{"formula": "BaAuAl6", "sg": "P4/mmm", "case": "neutral Al vacancy (9-fold site), 32-atom cell", "xc": "HSE06", "electronic DOS in a window of about ±0.4 eV centered on the Fermi energy [states/eV per atom]": 0.243}
{"formula": "GaSbSeTe2", "sg": "Cm, monoclinic", "xc": "r2SCAN+D3(BJ)", "volume per atom [Å³ per atom]": 31}
{"formula": "IrNi5Zn4(1 1 0) surface", "sg": "P4/mmm, tetragonal", "case": "3.7 Å slab", "xc": "HSE06", "WF [eV]": 4.5}
{"formula": "Sc4ZrAg5", "sg": "P4/mmm, tetragonal", "xc": "r2SCAN+D3(BJ)-ATM", "electronic DOS in a window of about ±0.2 eV centered on the Fermi energy [states/eV per atom]": 0.879}
{"formula": "D022 NbPd3", "sg": "I4/mmm", "case": "Ti substituting for Pd (site 2 of 2), 1 in 27", "xc": "r2SCAN+D3(BJ)", "electronic DOS in a window of about ±0.4 eV centered on the Fermi energy [states/eV per atom]": 0.613}
{"formula": "MgSn3", "sg": "I4/mmm, tetragonal", "case": "neutral V_{Mg}, supercell size: 32 atoms", "xc": "PBEsol", "electronic DOS in a window of about ±0.4 eV centered on the Fermi energy [states/eV per atom]": 0.517}
{"formula": "MnCoNiSe3", "case": "sheet", "xc": "PBEsol", "remark": "doubtful", "WF [eV]": 4.7}
{"formula": "L12 MnPd3(1 1 1) surface", "case": "8.9 Å slab", "xc": "HSE06", "remark": "doubtful", "WF [eV]": 4.7}
{"formula": "wurtzite cadmium(II) telluride", "case": "Si_{Te}, 1 in every 18 substituted", "xc": "SevenNet-0 (machine-learned potential)", "ΔE_sub [eV]": 2.3}
{"formula": "perovskite SrIrO3(1 0 0) surface", "sg": "Pnma, orthorhombic", "case": "8.4 Å slab", "xc": "r2SCAN", "remark": "doubtful: the cells may differ in a second way, such as a distortion that only some of them made, so their differences needn't come from the stated change", "surface formation energy [J/m²]": 1.4}
{"formula": "Pb2Bi2AsPO10", "sg": "P1, triclinic", "xc": "r2SCAN", "alloy formation enthalpy from the P-1 parent compounds PbBiPO5 and PbBiAsO5 [meV per atom]": 3.111}
{"formula": "Nb5Cr(0 1 0) surface", "sg": "Cmmm, orthorhombic", "case": "6.7 Å slab", "xc": "HSE06", "remark": "doubtful: it includes the strain energy of another functional's geometry", "surface formation energy [J/m²]": 2.3}
{"formula": "PtAgBi2", "sg": "P-3m1, trigonal", "xc": "HSE06", "electronic DOS in a window of about ±0.4 eV centered on the Fermi energy [states/eV per atom]": 0.311}
{"formula": "elemental ruthenium", "sg": "R-3m, rhombohedral", "xc": "LDA", "electronic DOS in a window of about ±0.2 eV centered on the Fermi energy [states/eV per atom]": 0.867, "avg. Fermi velocity v_F [10⁵ m/s]": 5.424}
{"formula": "WCr4(1 1 0) surface", "sg": "I4/m, tetragonal", "case": "4.6 Å slab", "xc": "r2SCAN", "WF [eV]": 4.0}
{"formula": "ScNi4Ga", "sg": "F-43m", "case": "neutral Ni vacancy, 24-atom cell, from the pure elements", "xc": "HSE06", "remark": "doubtful: it includes the strain energy of another functional's geometry", "defect formation enthalpy ΔH_f [eV]": 1.1}
{"formula": "Mn2Pt9Sn", "sg": "P4/mmm", "case": "V substituting for Mn, 1 in 4", "xc": "r2SCAN+rVV10", "ΔE_sub [eV]": -0.3}
{"formula": "strontium disulfide(0 1 0) surface", "sg": "C2/c, monoclinic", "case": "6.7 Å slab", "xc": "optB88-vdW", "electron affinity χ [eV]": 2.7}
{"formula": "BaHfAs2(11-20) surface", "sg": "R-3m, rhombohedral", "case": "10.0 Å slab", "xc": "mBEEF", "calculated band gap [eV]": 0.0}
{"formula": "SrTcO3(1 0 0) surface", "sg": "C2/m, monoclinic", "case": "6.1 Å slab", "xc": "r2SCAN", "VBM depth below vacuum [eV]": 3.4}
{"formula": "rock salt thorium nitride(0 0 1) surface", "sg": "Fm-3m, cubic", "case": "12.8 Å slab", "xc": "r2SCAN", "surface formation energy [J/m²]": 1.3}
{"formula": "NaAgIn2Te4(1 0 0) surface", "sg": "I-42m, tetragonal", "case": "12.8 Å slab", "xc": "HSE06", "average nearest-neighbor distance [angstrom]": 2.780, "separation of the film's two opposite outermost atomic planes [angstrom]": 13.29, "shortest nearest-neighbor distance [angstrom]": 2.623}
{"formula": "PtNi6Ge", "sg": "P-6m2", "case": "neutral Ni vacancy (site 1 of 2), 24-atom cell, from the pure elements", "xc": "PET-OMat-S (machine-learned potential)", "defect formation enthalpy ΔH_f [eV]": 1.1}
{"formula": "dicopper tin trisulfide(1 0 0) surface", "sg": "Cmc2_1, orthorhombic", "case": "11.4 Å slab", "xc": "r2SCAN", "average nearest-neighbor distance [angstrom]": 2.270, "separation of the film's two opposite outermost atomic planes [angstrom]": 9.859, "shortest nearest-neighbor distance [angstrom]": 2.212}